- monoclinic hafnium zirconium titanium nitride (HfZrTiN3) (P2/m): optB88-vdW (remark: doubtful: it includes the strain energy of another functional's geometry) formation energy -2.01 eV/atom
- cubic Rb2SiF6 (Fm-3m): r²SCAN (remark: doubtful) hole mass (harmonic mean over directions) 8.787 m_e
- monoclinic La2SiO5 (C2/c), under biaxial strain of +3% in the (001) plane: HSE12s calculated smallest direct gap 5.759 eV, hole mass (harmonic mean over directions) 2.018 m_e
- tetragonal iron indium silicide (Fe2InSi) (P4/mmm), fixed Fe2AlSi cell: r²SCAN density of states within about 0.2 eV of the Fermi level 0.696 states/eV per atom, mean Fermi velocity 2.768 10⁵ m/s, spin polarisation near the Fermi level -56.40 %, largest spin moment on one atom 0.189 μB
- Fe2Co3PtNi2 (Cmmm): EAM (force field) shear modulus (Hill average) 54.05 GPa, Young's modulus (Hill average) 146.8 GPa, Poisson's ratio (Hill average) 0.358, longitudinal speed of sound in a polycrystal 4.734 km/s, transverse speed of sound in a polycrystal 2.224 km/s, elastic Debye temperature 331.0 K
- triclinic C10H12Cl2AgN4O2 (P-1), P = 1.5 GPa: rVV10 volume 9.7 Å³/atom
- orthorhombic Ge2N2O (Cmc21): PBEsol mean electron effective mass 0.32 m_e
- B19 IrW, +2.4% axial strain along [001] at fixed cross-section: PBEsol density of states within about 0.2 eV of the Fermi level 0.667 states/eV per atom, energy relative to the unstrained cell 15.86 meV/atom, uniaxial stress, positive in tension 13.82 GPa
- TiHf2VO8 (C222): LDA net magnetic moment 0.08 μB/atom
- orthorhombic lanthanum nickel oxide (La4NiO8) (Cmmm), under uniaxial strain of +1% in the [001] direction: r²SCAN energy relative to the unstrained cell 0.519 meV/atom, uniaxial stress, positive in tension 1.342 GPa
- cubic iridium antimonide (IrSb) (Fm-3m): r2SCAN+SOC formation energy 0.16 eV/atom
- monoclinic Mo3TaSe6Te2 (Cm), under uniaxial strain of +1% in the [100] direction: r²SCAN calculated band gap 0.00 eV
- rhombohedral ordered ZnS0.5Se0.5 (R3m): PBEsol energy relative to the Cm structure -1.47 meV/atom
- hexagonal FePb intermetallic (P6/mmm), up-up-down magnetic order: optPBE-vdW calculated band gap 0.00 eV
- rhombohedral C3H12GaN (R3m), P = 6 GPa: PET-MAD-S 1.6+D3(BJ) (machine-learned potential) (remark: without LO-TO splitting) highest zone-center phonon frequency 3135 cm-1
- rhombohedral NiBaC2O6 (R-3m): HSE06 (remark: not the ground state) net magnetic moment 0.20 μB/atom
- tetragonal Mg3BN3 (P4/mmm), under biaxial strain of +0.75% in the (100) plane: GW (G₀W₀@r2SCAN) calculated smallest direct gap 1.954 eV
- hexagonal SbS (P63/mmc): r²SCAN calculated band gap 0.00 eV
- L21 AlFe2Ti: r²SCAN (remark: doubtful: the run may have ended in a false, metastable or unconverged electronic or spin state) net magnetic moment 0.76 μB/atom; vs experimental value: AlFe2Ti (phase not stated): saturation moment per atom = 0.0275 μB (4.2 K)
- trigonal ordered HgSe0.8Te0.2 (P3m1), under uniaxial strain of -0.5% in the [0001] direction: r²SCAN lattice constant a 4.441 Å, lattice constant c 36.10 Å, density 7.788 g/cm³, mean distance to the nearest neighbour 2.695 Å, shortest distance from Te to its first shell of neighbours 2.794 Å, longest distance from Te to its first shell of neighbours 2.853 Å
- tetragonal VRuCoGa intermetallic (P4mm): mBEEF volume 12.6 Å³/atom
- tetragonal TiCaO3 (I4/mcm): PBEsol calculated band gap 2.34 eV; vs experimental value: TiCaO3 (Pnma): band gap = 3.5 eV (approximate value)
- trigonal Ge4Sn2STe5 (P3m1): LDA (remark: doubtful: the gap is so narrow that the bands may be inverted) mean electron effective mass 0.15 m_e
- cubic GdSn intermetallic (Pm-3m): HSE06 net magnetic moment 3.75 μB/atom